Zn on Si's site next to interstitial Ni in diamond cubic Si (Fd-3m) (charge -1, spin 1/2, about Cs symmetry, nucleus: Si with 4 Si at 2.36 Å, 5.88 Å from the atom with the most spin, mean of 2 alike) was studied in PBEsol on HSE06 geometries (remark: the isotropic part lacks core polarization), where its isotropic ²⁹Si hyperfine coupling a equals -16.2 MHz and its axial ²⁹Si hyperfine coupling b (A∥ = a + 2b) equals -2.41 MHz.